Computed values

Crystal & Symmetry & Case & Functional & Relative energy ΔE_RPBE with respect to the trial's reported lower-energy structure [meV/atom] \\
\hline
rock-salt zirconium nitride & - & compare: structure & RPBE against the same structure relaxed again & 5 \\
orthorhombic hafnium oxide & Pbcn & compare: structure & RPBE against the same structure relaxed again & -1 \\